Simulation summary

Crystal	System	Method	Remark	Activation energy from the adsorbed reactant [eV]
reaction Mo(N(CH3)2)4* → Mo(N(CH3)2)3* + N(CH3)2* on Mo(110) precovered with 11.4 H per nm²	1.75 nm² cell	RPBE//rev-vdW-DF2	the reactant is unbound in this method, so this means little	0.44
reaction Ru(EtCp)(dmpd)* → Ru(CH3C(CH)CHC(CH2)CH3)(EtCp)* + H* on Ru(0001) precovered with 0.6 dmpd per nm²	1.59 nm² cell, dmpd: 2,4-dimethylpentadienyl	r²SCAN+rVV10//rev-vdW-DF2	the same calculation in rev-vdW-DF2 missed its lab check on clean surfaces' barriers	0.37